Simulation summary

C4Cl4S3 [P-1] (at 2 GPa) was studied in rVV10, where its CBM effective mass equals 1.50 m₀. AlNb4GeC2 [P-6m2] was studied in HSE06, where its ΔEf equals -0.67 eV/atom.